Simulation summary

We ran HSEsol on the (100) tetragonal SrPdAl3 surface (I4mm) (8.7 Å thick film) (remark: doubtful) and found that its density of states within about 0.2 eV of the Fermi level is 0.400 states/eV per atom. We ran DFT (r2SCAN) on tetragonal ZrTaC2 (P4/nmm) and found that its lattice constant a is 3.240 Å, its lattice constant c is 9.154 Å, its density is 10.24 g/cm³, its mean distance to the nearest neighbour is 2.224 Å and its shortest distance between two atoms is 2.182 Å. When rhombohedral CsRb2Ag3As2 (R-3m) is calculated with hybrid DFT (HSE06), the calculated band gap is 1.97 eV. When rhombohedral Hf4TiV2N7 (R3m) is calculated with DFT-PBEsol (remark: not the ground state; doubtful), the energy of formation is -1.64 eV per atom. When the (001) monoclinic RuIr3Co surface (C2/m) (10.1 Å thick film) is calculated with DFT (r2SCAN) (remark: doubtful), the calculated band gap is 0.00 eV. We ran DFT-PBEsol on the (001) orthorhombic MnPt2Zn8 surface (Immm) (10.5 Å thick film) (remark: not the ground state; doubtful) and found that its spin polarisation near the Fermi level is -20.44 %. We ran hybrid DFT (HSE06) on Br substituting for F (site 1 of 6) in MgScAg2F7 (Imm2) (1 in 28) and found that its substitution energy is 2.54 eV. We ran DFT-PBEsol on the (001) orthorhombic Gd2ZrO5 surface (Cmcm) (5.4 Å thick film) and found that its surface energy is 1.30 J/m². When the (11-20) trigonal LaIrSbO6 surface (P312) (10.6 Å thick film) is calculated with DFT (r2SCAN), the net moment is 0.11 μB per atom. We ran DFT-PBEsol on the Mo(Al) defect in orthorhombic YAlO3 (Pnma) (1 of 8 replaced) and found that its net spin moment of the cell is 3 μB. When the Co(Fe) defect (next to 8 Al) in orthorhombic Fe4GaAl3 (Pmmm) (1 of 16 replaced) is calculated with SOGGA, the density of states within about 0.4 eV of the Fermi level is 1.048 states/eV per atom, the spin polarisation near the Fermi level is -56.40 %, the net spin moment of the cell is 10.24 μB and the largest spin moment on one atom is 1.007 μB. We ran DFT (r2SCAN) on the (10-10) surface of MgSc2Hf (R-3m) (9.2 Å film) and found that its mean distance to the nearest neighbour is 3.051 Å, its distance between the film's outermost nuclei is 8.811 Å and its shortest distance between two atoms is 2.898 Å. When monoclinic PtTaNbS4Se2 (Cm) is calculated with r2SCAN+D3(BJ), the mean distance from Nb to its 7 nearest neighbours is 2.543 Å and the mean distance from Ta to its 7 nearest neighbours is 2.535 Å. We ran PBEsol+DMFT on trigonal LaRhSn (P31m) and found that its largest lasting moment of a d shell in the paramagnet is 0.040 μB and its largest instantaneous moment of a d shell is 1.175 μB. When a sheet of rhombohedral La2PbI2 (R-3m) (2 ML) is calculated with r2SCAN+rVV10+SOC, the calculated band gap is 0.20 eV. We ran DFT (r2SCAN) on tetragonal HfZr4Co5 (P4/mmm) and found that its density of states within about 0.4 eV of the Fermi level is 0.566 states/eV per atom and its spin polarisation near the Fermi level is 59.04 %. We ran SevenNet-0 (machine-learned potential) on rhombohedral Pt2NiAl4 (R-3m) and found that its lowest optical phonon at the zone centre (negative if imaginary) is 48.59 cm⁻¹. We ran DFT (r2SCAN) on the V(Ge)^{0} defect (6-fold site) in monoclinic ZrNi3Ge2Si2 (Pm) (supercell size: 32 atoms) and found that its density of states within about 0.4 eV of the Fermi level is 0.440 states/eV per atom. When the Pt(Ni)^{0} defect (site 4 of 4) in orthorhombic Mn2PtNi9 (Cmmm) (24-site supercell, all Δμ = 0 relative to the elemental phases) is calculated with hybrid DFT (HSE06) (remark: doubtful: it includes the strain energy of another functional's geometry), the defect formation energy is 0.01 eV. When the (10-10) surface of BaMg2FeH8 (P-3m1) (11.7 Å film) is calculated with hybrid DFT (HSE06), the surface energy is 0.46 J/m². We ran r2SCAN+rVV10 on Mn2FeSn3 (Cmmm) and found that its density of states within about 0.4 eV of the Fermi level is 0.547 states/eV per atom, its spin polarisation near the Fermi level is -11.18 % and its largest spin moment on one atom is 3.433 μB. When BaCuNiF6 (C2) is calculated with DFT (r2SCAN), the largest spin moment on one atom is 1.761 μB and the median energy of the optical transitions is 12.66 eV. We ran hybrid DFT (HSE06) on the (001) tetragonal K2NaNbSe4 surface (I-42m) (10.9 Å thick film) and found that its ionization potential is 5.81 eV. We ran GW (G0W0 from r2SCAN) on trigonal Mg2MnI6 (P-31m) (remark: doubtful: the k-points may have missed a band edge, or a crossing of bands) and found that its calculated band gap is 4.91 eV. When the (110) surface of MgAg2Cu (Fm-3m) (11.1 Å film) is calculated with rev-vdW-DF2, the work function is 4.50 eV. When the Rh(Ca) defect in orthorhombic Ca2SnO4 (Pbam) (1 of 8 replaced) is calculated with DFT-PBEsol, the substitution energy is 7.61 eV. We ran DFT (r2SCAN) on the (001) beta-RbSiH3 surface (13.2 Å thick film) and found that its electron affinity is 2.00 eV. When the Zn(Ag) defect in tetragonal AgAl3As2Te2 (P-4m2) (1 of 4 replaced) is calculated with hybrid DFT (HSE06), the calculated widest gap near the Fermi level is 1.525 eV and the calculated gap between filled and empty levels is 0.000 eV. When the (110) tetragonal ScNi5Al4 surface (P4/mmm) (6.1 Å thick film) is calculated with DFT (LDA), the density of states within about 0.2 eV of the Fermi level is 0.609 states/eV per atom. We ran HSEsol on the Ca(Mg) defect in cubic Rb2MgMnF6 (Fm-3m) (1 of 4 replaced) and found that its calculated widest gap near the Fermi level is 5.272 eV, its calculated gap between filled and empty levels is 5.272 eV, its net spin moment of the cell is 20 μB and its largest spin moment on one atom is 4.464 μB. When the Cu(Mn)^{0} defect in tetragonal Ti4MnCu (P4/mmm) (supercell size: 24 atoms) is calculated with DFT-PBEsol, the density of states within about 0.4 eV of the Fermi level is 1.102 states/eV per atom. We ran DFT (r2SCAN) on the (10-10) rhombohedral MgNi4Ga3 surface (R-3m) (4.7 Å thick film) and found that its mean distance to the nearest neighbour is 2.364 Å and its shortest distance between two atoms is 2.259 Å.